SbTaF8 [P2/m, No. 10]; PBE+D3(BJ); CBM effective mass 1.12 m₀
AgInAsI [R3m, No. 160], -4.5% biaxial strain in the (11-20) plane, other dimensions held; DFT-LDA (remark: doubtful: the gap is so narrow that the bands may be inverted); CBM effective mass 0.03 m₀
ZrSi5C6 [R3, No. 146]; rev-vdW-DF2; CBM effective mass 0.48 m₀
Ge5Si9 [R3m], +1.5% uniaxial strain along [0001]; GFN1-xTB (tight binding); CBM effective mass 0.34 m₀